zinc-blende AlSb by DFT (PBE) -> formation energy -0.2 eV atom⁻¹ [experiment: formation enthalpy -50.2 kJ/mol, or -0.26 eV/atom (zincblende, 300 K)]